Within HSE, the PbSn2Te3 (0 1 0) surface in Immm (12.7 Å film) is found to have a calculated VBM–CBM gap of 0.99 eV. Within SOGGA11, Cu2CrSiSe4 in Fmm2 is found to have a calculated VBM–CBM gap of 0.00 eV. Within rVV10, an isolated sheet of HfZr2Se2Te4 in Cm (2 layers) is found to have a calculated VBM–CBM gap of 0.00 eV. the LiTl2TiCl6 (10-10) surface in R-3 (4.0 Å film) was studied in HSE, where its calculated VBM–CBM gap equals 2.90 eV. the ZrMoSi (0 1 0) surface in Pnma (3.5 Å film) was studied in HSE, where its calculated VBM–CBM gap equals 0.00 eV. Within HSE, Tl4C2SeS5 in C2 is found to have a calculated VBM–CBM gap of 2.48 eV. Nb7WCo16 in P-43m was studied in HSE, where its calculated VBM–CBM gap equals 0.00 eV. The (001) surface of Ag6Al in I4/mmm (13.5 Å film) was studied in HSE, where its calculated VBM–CBM gap equals 0.00 eV. the L12 ZrPt3 (1 1 1) surface (9.2 Å film) was studied in GGA-PBEsol, where its calculated VBM–CBM gap equals 0.00 eV. Within HSE06+D3(BJ), V2Te3 in C2/m is found to have a calculated VBM–CBM gap of 0.00 eV. the TlMnSbI6 (11-20) surface in P312 (11.3 Å film) was studied in PBEsol+DMFT, where its calculated VBM–CBM gap equals 2.39 eV. Within GGA-PBEsol, the ScMnPt2 (1 0 0) surface in I4/mmm (4.1 Å film) is found to have a calculated VBM–CBM gap of 0.00 eV. Within HSE12, Co2Pt2Ni5 in C2/m (remark: doubtful: the cell isn't fully relaxed) is found to have a calculated VBM–CBM gap of 0.00 eV. The (010) surface of Ca2Zn3In in Cm (6.8 Å film) was studied in HSEsol, where its calculated VBM–CBM gap equals 0.00 eV. Fe2PdNi in I4/mmm was studied in HSE, where its calculated VBM–CBM gap equals 0.00 eV. Within HSE, Pt4Cu3Al in C2/m is found to have a calculated VBM–CBM gap of 0.00 eV. Tl2HSBr in P21/m was studied in GGA-PBEsol, where its calculated VBM–CBM gap equals 1.49 eV. the CaIn2Bi2 (0001) surface in P63/mmc (9.2 Å film) was studied in HISS, where its calculated VBM–CBM gap equals 0.00 eV. Within vdW-DF, a (10-11) film of Mg2LaAs2 (about 10 Å thick (on the ordered crystal's own axes), with Bi for the outermost As) is found to have a calculated VBM–CBM gap of 0.00 eV. the K4AgCl5 (1 0 0) surface in I4 (19.1 Å film) was studied in HSE, where its calculated VBM–CBM gap equals 4.50 eV. The (11-20) surface of Pt3Pd2Zn4 in P-3m1 (4.3 Å film) was studied in HSE, where its calculated VBM–CBM gap equals 0.00 eV. the La2Cu2Ga (1 0 1) surface in P4/mbm (5.2 Å film) was studied in HSE, where its calculated VBM–CBM gap equals 0.00 eV. the Sr2SbSnP (0 1 0) surface in P21/m (17.6 Å film) was studied in r²SCAN+SOC, where its calculated VBM–CBM gap equals 0.45 eV. CSi4 in Imm2 was studied in sX-LDA, where its calculated VBM–CBM gap equals 0.00 eV. When Si0.8C0.2 (alloy, amorphous) is measured, the band gap is 2.0 eV (film, plasma-deposited from SiH4 and C2H4).